1. Fr2RbBiF6 (space group Fm-3m, no. 225): DD-RSH-CAM theoretical widest gap in the density of states around E_F 8.629 eV, theoretical E_gap (HOMO-LUMO) 8.629 eV
2. α-LiBi(110) slab, 16.5 Å thin film: PBEsol (remark: doubtful) surface formation energy 0.42 J m⁻²